Computed values

r2SCAN+rVV10 predicts that Br3Cs6O in R-3c, no. 167 has an absolute value of eQV_zz/h at the oxygen nucleus of 0.043 MHz, a highest-frequency O NQR line of 0.013 MHz, an EFG tensor eigenvalue Vzz for Br of -0.55 ×10²¹ V/m², a quadrupole asymmetry parameter for bromine of 0.76, an absolute value of eQV_zz/h at the bromine nucleus of 4.12 MHz and a highest-frequency Br NQR line of 2.25 MHz.

DFT (r2SCAN) predicts that PrBi2O4Br in P4/mmm has an absolute value of eQV_zz/h at the oxygen nucleus of 4.73 MHz, a highest-frequency O NQR line of 1.28 MHz, an EFG tensor eigenvalue Vzz for Br of 1.11 ×10²¹ V/m², a quadrupole asymmetry parameter for bromine of 0.00, an absolute value of eQV_zz/h at the bromine nucleus of 8.32 MHz and a highest-frequency Br NQR line of 4.16 MHz.

DFT (r2SCAN) predicts that Ca2Ge4Ni3Pd in P-4m2, no. 115 has an absolute value of eQV_zz/h at the palladium nucleus of 58.1 MHz and a highest-frequency Pd NQR line of 17.4 MHz.

DFT (r2SCAN) predicts that Hf2Lu2O7 in C2/m, no. 12 has an absolute value of eQV_zz/h at the hafnium nucleus of 1018 MHz and a highest-frequency Hf NQR line of 214 MHz.

DFT (r2SCAN) gives F6InLiSn in P-31c, no. 163 an absolute value of eQV_zz/h at the indium nucleus of 61.7 MHz, a highest-frequency In NQR line of 10.3 MHz, an EFG tensor eigenvalue Vzz for Sn of -1.84 ×10²¹ V/m², a quadrupole asymmetry parameter for tin of 0.00, an EFG tensor eigenvalue Vzz for F of 7.37 ×10²¹ V/m² and a quadrupole asymmetry parameter for fluorine of 0.57.

DFT (r2SCAN) predicts that Ti2AuZn in Pmmm has an absolute value of eQV_zz/h at the zinc nucleus of 14.2 MHz and a highest-frequency Zn NQR line of 4.24 MHz.

DFT (r2SCAN) gives RuTa3V2 in P4/mmm, no. 123 an absolute value of eQV_zz/h at the ruthenium nucleus of 58.8 MHz and a highest-frequency Ru NQR line of 17.6 MHz.

DFT (r2SCAN) predicts that Cr4InGeC2 in P-6m2 has an absolute value of eQV_zz/h at the germanium nucleus of 89.2 MHz, a highest-frequency Ge NQR line of 14.9 MHz, an EFG tensor eigenvalue Vzz for C of 0.12 ×10²¹ V/m² and a quadrupole asymmetry parameter for carbon of 0.00.

DFT (r2SCAN) gives AlIMgO6 in P-31c, no. 163 an absolute value of eQV_zz/h at the aluminum nucleus of 2.38 MHz, a highest-frequency Al NQR line of 0.714 MHz, an EFG tensor eigenvalue Vzz for I of 1.56 ×10²¹ V/m², a quadrupole asymmetry parameter for iodine of 0.00, an absolute value of eQV_zz/h at the iodine nucleus of 25.9 MHz and a highest-frequency I NQR line of 7.77 MHz.

DFT (r2SCAN) gives LaNiZn3 in Cmcm, no. 63 an absolute value of eQV_zz/h at the nickel nucleus of 16.0 MHz and a highest-frequency Ni NQR line of 8.09 MHz.

r2SCAN+rVV10 predicts that CuGaTe3Zr in P21/m, no. 11 has an absolute value of eQV_zz/h at the gallium nucleus of 9.36 MHz, a highest-frequency Ga NQR line of 4.97 MHz, an EFG tensor eigenvalue Vzz for Zr of -3.13 ×10²¹ V/m², a quadrupole asymmetry parameter for zirconium of 0.03, an absolute value of eQV_zz/h at the zirconium nucleus of 13.3 MHz and a highest-frequency Zr NQR line of 4.00 MHz.

r2SCAN+rVV10 predicts that Se6Ta2V in C2/m, no. 12 has an absolute value of eQV_zz/h at the vanadium nucleus of 3.05 MHz and a highest-frequency V NQR line of 0.630 MHz.